Simulation summary

[r2SCAN+rVV10] polar orthorhombic (Pca21) HfO2 with W on 12.5% of the cation sites and compensating vacancies on 6.25% of the cation sites, stress-free, one quasi-random Hf26W4O64 cell, uniform polarization reversal with the polar and spacer layers swapping roles (remark: this method missed its lab check; real films switch at far lower fields): intrinsic coercive field from the path's steepest slope (forward) = 11.4 MV/cm, intrinsic coercive field from the path's steepest slope (backward) = 7.3 MV/cm
[LDA] B-doped wurtzite GaN with B on 8.33% of cation sites, (0001) film at -1% biaxial strain, one quasi-random Ga44B4N48 cell, uniform polarization reversal through the layered hexagonal structure (remark: the same calculation in r2SCAN+rVV10 missed its lab check; real films switch at far lower fields): intrinsic coercive field from the path's steepest slope (forward) = 43.5 MV/cm, intrinsic coercive field from the path's steepest slope (backward) = 44.4 MV/cm
[LDA] polar orthorhombic (Pca21) ZrO2 with Ti on 6.25% of the cation sites, (001) film at -1% biaxial strain, one quasi-random Zr30Ti2O64 cell, uniform polarization reversal with the polar and spacer layers swapping roles (remark: the same calculation in r2SCAN+rVV10 missed its lab check; real films switch at far lower fields): intrinsic coercive field from the path's steepest slope (forward) = 10.7 MV/cm, intrinsic coercive field from the path's steepest slope (backward) = 10.7 MV/cm
[PBEsol] polar orthorhombic (Pca21) ZrO2 with Gd on 12.5% of the cation sites and Ta on 12.5% of the cation sites, stress-free, one quasi-random Zr24Gd4Ta4O64 cell, uniform polarization reversal with the polar and spacer layers swapping roles (remark: the same calculation in r2SCAN+rVV10 missed its lab check; real films switch at far lower fields): intrinsic coercive field from the path's steepest slope (forward) = 7.1 MV/cm, intrinsic coercive field from the path's steepest slope (backward) = 10.1 MV/cm
[PBEsol] ZrO2 (polar orthorhombic, Pca2_1) with Al on 6.25% of cation sites and O-site vacancies of which 1.56% of O sites are compensating and 1.56% uncompensated, stress-free, one quasi-random Zr30Al2O62 cell, uniform polarization reversal through the tetragonal structure (remark: the same calculation in r2SCAN+rVV10 missed its lab check; real films switch at far lower fields): intrinsic coercive field from the path's steepest slope (forward) = 8.5 MV/cm, intrinsic coercive field from the path's steepest slope (backward) = 3.9 MV/cm
[LDA] Pca2₁ HfO2 with 6.25% Ce on the cation sites, (111) film at 0% biaxial strain, one quasi-random Hf30Ce2O64 cell, uniform polarization reversal with oxygen crossing the cation planes, through Pbcm (remark: the same calculation in r2SCAN+rVV10 missed its lab check; real films switch at far lower fields): intrinsic coercive field from the path's steepest slope (forward) = 19.6 MV/cm, intrinsic coercive field from the path's steepest slope (backward) = 19.8 MV/cm
[PBEsol] polar orthorhombic (Pca21) ZrO2 with Ce on 25% of the cation sites, stress-free, one quasi-random Zr24Ce8O64 cell, uniform polarization reversal through the tetragonal structure (remark: the same calculation in r2SCAN+rVV10 missed its lab check; the polar phase is strongly distorted; real films switch at far lower fields): intrinsic coercive field from the path's steepest slope (forward) = 4.6 MV/cm, intrinsic coercive field from the path's steepest slope (backward) = 5.5 MV/cm
[r2SCAN] Hf0.5Zr0.5O2:Sb (Pca2₁, 6.25% cation-site substitution, 1.56% of O sites vacant for charge balance), stress-free, one quasi-random Hf15Zr15Sb2O63 cell, uniform polarization reversal with oxygen crossing the cation planes, through Pbcm (remark: the same calculation in r2SCAN+rVV10 missed its lab check; real films switch at far lower fields): intrinsic coercive field from the path's steepest slope (forward) = 15.6 MV/cm, intrinsic coercive field from the path's steepest slope (backward) = 16.4 MV/cm
[r2SCAN+rVV10] wurtzite GaN with 4.17% Ca and 4.17% Zr on the cation sublattice, stress-free, one quasi-random Ga44Ca2Zr2N48 cell, uniform polarization reversal through the layered hexagonal structure (remark: this method missed its lab check; real films switch at far lower fields): intrinsic coercive field from the path's steepest slope (forward) = 36.0 MV/cm, intrinsic coercive field from the path's steepest slope (backward) = 34.9 MV/cm
[r2SCAN] Pca2₁ ZrO2 with 3.12% Ce on the cation sites, stress-free, one quasi-random Zr31CeO64 cell, uniform polarization reversal with the polar and spacer layers swapping roles (remark: the same calculation in r2SCAN+rVV10 missed its lab check; real films switch at far lower fields): intrinsic coercive field from the path's steepest slope (forward) = 9.6 MV/cm, intrinsic coercive field from the path's steepest slope (backward) = 9.5 MV/cm
[PBEsol] Pca2₁ ZrO2 with 6.25% Ti on the cation sites, stress-free, one quasi-random Zr30Ti2O64 cell, uniform polarization reversal with oxygen crossing the cation planes, through Pbcm (remark: the same calculation in r2SCAN+rVV10 missed its lab check; real films switch at far lower fields): intrinsic coercive field from the path's steepest slope (forward) = 13.4 MV/cm, intrinsic coercive field from the path's steepest slope (backward) = 13.3 MV/cm
[PBEsol] wurtzite AlN with Ti on 4.17% of the cation sites and C on 4.17% of the anion sites, stress-free, one quasi-random Al46Ti2C2N46 cell, uniform polarization reversal through the layered hexagonal structure (remark: the same calculation in r2SCAN+rVV10 missed its lab check; real films switch at far lower fields): intrinsic coercive field from the path's steepest slope (forward) = 24.0 MV/cm, intrinsic coercive field from the path's steepest slope (backward) = 22.1 MV/cm
[r2SCAN+rVV10] polar orthorhombic (Pca21) HfO2 with Ba on 3.12% of the cation sites and compensating vacancies on 1.56% of the O sites, (111) film at +2% biaxial strain, one quasi-random Hf31BaO63 cell, uniform polarization reversal through the tetragonal structure (remark: this method missed its lab check; the tetragonal structure is no minimum here, so the path may pass by others; real films switch at far lower fields): intrinsic coercive field from the path's steepest slope (forward) = 13.6 MV/cm, intrinsic coercive field from the path's steepest slope (backward) = 7.0 MV/cm
[PBEsol] polar orthorhombic (Pca21) ZrO2 with Y on 6.25% of the cation sites and Ta on 6.25% of the cation sites, (001) film at 0% biaxial strain, one quasi-random Zr28Y2Ta2O64 cell, uniform polarization reversal through the tetragonal structure (remark: the same calculation in r2SCAN+rVV10 missed its lab check; probably an upper bound; real films switch at far lower fields): intrinsic coercive field from the path's steepest slope (forward) = 10.2 MV/cm, intrinsic coercive field from the path's steepest slope (backward) = 9.2 MV/cm
[PBEsol] HfO2:Mn (Pca2₁, 3.12% cation-site substitution, 1.56% of O sites vacant for charge balance), stress-free, one quasi-random Hf31MnO63 cell, uniform polarization reversal through the tetragonal structure (remark: the same calculation in r2SCAN+rVV10 missed its lab check; real films switch at far lower fields): intrinsic coercive field from the path's steepest slope (forward) = 17.2 MV/cm, intrinsic coercive field from the path's steepest slope (backward) = 14.8 MV/cm
[r2SCAN] w-GaN with 6.25% Hf and 2.08% compensating vacancies on the cation sublattice, stress-free, one quasi-random Ga44Hf3N48 cell, uniform polarization reversal through the layered hexagonal structure (remark: the same calculation in r2SCAN+rVV10 missed its lab check; real films switch at far lower fields): intrinsic coercive field from the path's steepest slope (forward) = 31.7 MV/cm, intrinsic coercive field from the path's steepest slope (backward) = 31.7 MV/cm
[r2SCAN] Gd-doped wurtzite GaN with Gd on 41.7% of cation sites, stress-free, one quasi-random Ga28Gd20N48 cell, uniform polarization reversal through the layered hexagonal structure (remark: the same calculation in r2SCAN+rVV10 missed its lab check; real films switch at far lower fields): intrinsic coercive field from the path's steepest slope (forward) = 31.6 MV/cm, intrinsic coercive field from the path's steepest slope (backward) = 31.0 MV/cm
[PBEsol] polar orthorhombic (Pca21) ZrO2 with Sc on 12.5% of the cation sites and Ta on 12.5% of the cation sites, stress-free, one quasi-random Zr24Sc4Ta4O64 cell, uniform polarization reversal with the polar and spacer layers swapping roles (remark: the same calculation in r2SCAN+rVV10 missed its lab check; another path to the same state is lower; real films switch at far lower fields): intrinsic coercive field from the path's steepest slope (forward) = 13.2 MV/cm, intrinsic coercive field from the path's steepest slope (backward) = 13.4 MV/cm
[PBEsol] 12.5% Ce-substituted polar orthorhombic ZrO2 (space group Pca21), clustered dopant configuration, stress-free, Zr28Ce4O64 cell, uniform polarization reversal with oxygen crossing the cation planes, through Pbcm (remark: the same calculation in r2SCAN+rVV10 missed its lab check; real films switch at far lower fields): intrinsic coercive field from the path's steepest slope (forward) = 14.0 MV/cm, intrinsic coercive field from the path's steepest slope (backward) = 14.0 MV/cm
[r2SCAN] polar orthorhombic (Pca21) ZrO2 with Y on 12.5% of the cation sites and compensating vacancies on 3.12% of the O sites, with the dopants filling adjacent cation planes in turn, normal to the polar phase's b axis, stress-free, Zr28Y4O62 cell, uniform polarization reversal through the tetragonal structure (remark: the same calculation in r2SCAN+rVV10 missed its lab check; the polar phase is strongly distorted; includes an atom's hop to another site; real films switch at far lower fields): intrinsic coercive field from the path's steepest slope (forward) = 5.5 MV/cm, intrinsic coercive field from the path's steepest slope (backward) = 4.7 MV/cm
[PBEsol] HfO2:Ca (Pca2₁, 3.12% cation-site substitution, 1.56% of O sites vacant for charge balance), (001) film at -1% biaxial strain, one quasi-random Hf31CaO63 cell, uniform polarization reversal with oxygen crossing the cation planes, through Pbcm (remark: the same calculation in r2SCAN+rVV10 missed its lab check; real films switch at far lower fields): intrinsic coercive field from the path's steepest slope (forward) = 21.3 MV/cm, intrinsic coercive field from the path's steepest slope (backward) = 20.4 MV/cm
[PBEsol] polar orthorhombic (Pca21) HfO2 with Y on 6.25% of the cation sites and F on 3.12% of the anion sites, stress-free, one quasi-random Hf30Y2O62F2 cell, uniform polarization reversal with the polar and spacer layers swapping roles (remark: the same calculation in r2SCAN+rVV10 missed its lab check; another path to the same state is lower; real films switch at far lower fields): intrinsic coercive field from the path's steepest slope (forward) = 16.8 MV/cm, intrinsic coercive field from the path's steepest slope (backward) = 11.6 MV/cm
[r2SCAN+rVV10] polar orthorhombic (Pca21) ZrO2 with Ga on 6.25% of the cation sites and Nb on 6.25% of the cation sites, stress-free, one quasi-random Zr28Ga2Nb2O64 cell, uniform polarization reversal through the tetragonal structure (remark: this method missed its lab check; real films switch at far lower fields): intrinsic coercive field from the path's steepest slope (forward) = 5.3 MV/cm, intrinsic coercive field from the path's steepest slope (backward) = 6.0 MV/cm
[LDA] ZrO2:Ni (Pca2₁, 3.12% cation-site substitution, 1.56% of O sites vacant for charge balance), stress-free, one quasi-random Zr31NiO63 cell, uniform polarization reversal with oxygen crossing the cation planes, through Pbcm (remark: the same calculation in r2SCAN+rVV10 missed its lab check; real films switch at far lower fields): intrinsic coercive field from the path's steepest slope (forward) = 13.9 MV/cm, intrinsic coercive field from the path's steepest slope (backward) = 13.9 MV/cm
[r2SCAN+rVV10] HfO2:Pb (Pca2₁, 3.12% cation-site substitution, 1.56% of O sites vacant for charge balance), stress-free, one quasi-random Hf31PbO63 cell, uniform polarization reversal with the polar and spacer layers swapping roles (remark: this method missed its lab check; another path to the same state is lower; real films switch at far lower fields): intrinsic coercive field from the path's steepest slope (forward) = 16.4 MV/cm, intrinsic coercive field from the path's steepest slope (backward) = 14.1 MV/cm
[LDA] Sc-doped wurtzite GaN with Sc on 25% of cation sites, confined to alternate (0001) planes, stress-free, Ga36Sc12N48 cell, uniform polarization reversal through the layered hexagonal structure (remark: the same calculation in r2SCAN+rVV10 missed its lab check; real films switch at far lower fields): intrinsic coercive field from the path's steepest slope (forward) = 28.9 MV/cm, intrinsic coercive field from the path's steepest slope (backward) = 28.9 MV/cm
[r2SCAN] polar orthorhombic (Pca21) ZrO2 with Mg on 3.12% of the cation sites and compensating vacancies on 1.56% of the O sites, (111) film at -2% biaxial strain, one quasi-random Zr31MgO63 cell, uniform polarization reversal with the polar and spacer layers swapping roles (remark: the same calculation in r2SCAN+rVV10 missed its lab check; real films switch at far lower fields): intrinsic coercive field from the path's steepest slope (forward) = 6.9 MV/cm, intrinsic coercive field from the path's steepest slope (backward) = 3.7 MV/cm
[PBEsol] ferroelectric orthorhombic (Pca2_1) ZrO2 with 4.69% uncompensated oxygen vacancies (per O site), stress-free, Zr32O61 cell, uniform polarization reversal through the tetragonal structure (remark: the same calculation in r2SCAN+rVV10 missed its lab check; real films switch at far lower fields): intrinsic coercive field from the path's steepest slope (forward) = 11.5 MV/cm, intrinsic coercive field from the path's steepest slope (backward) = 11.5 MV/cm
[r2SCAN+rVV10] Y-doped wurtzite AlN with Y on 16.7% of cation sites, stress-free, one quasi-random Al40Y8N48 cell, uniform polarization reversal through the layered hexagonal structure (remark: this method missed its lab check; real films switch at far lower fields): intrinsic coercive field from the path's steepest slope (forward) = 27.5 MV/cm, intrinsic coercive field from the path's steepest slope (backward) = 27.2 MV/cm
[r2SCAN+rVV10] wurtzite AlN with Hf on 18.8% of the cation sites and compensating vacancies on 6.25% of the cation sites, stress-free, one quasi-random Al36Hf9N48 cell, uniform polarization reversal through the layered hexagonal structure (remark: this method missed its lab check; real films switch at far lower fields): intrinsic coercive field from the path's steepest slope (forward) = 13.3 MV/cm, intrinsic coercive field from the path's steepest slope (backward) = 14.9 MV/cm
[PBEsol] Y-doped wurtzite Al0.83Sc0.17N with Y on 12.5% of cation sites, stress-free, one quasi-random Al34Sc8Y6N48 cell, uniform polarization reversal through the layered hexagonal structure (remark: the same calculation in r2SCAN+rVV10 missed its lab check; real films switch at far lower fields): intrinsic coercive field from the path's steepest slope (forward) = 13.9 MV/cm, intrinsic coercive field from the path's steepest slope (backward) = 15.5 MV/cm
[PBEsol] B-doped wurtzite GaN with B on 16.7% of cation sites, (0001) film at -2% biaxial strain, one quasi-random Ga40B8N48 cell, uniform polarization reversal through the layered hexagonal structure (remark: the same calculation in r2SCAN+rVV10 missed its lab check; real films switch at far lower fields): intrinsic coercive field from the path's steepest slope (forward) = 45.4 MV/cm, intrinsic coercive field from the path's steepest slope (backward) = 43.2 MV/cm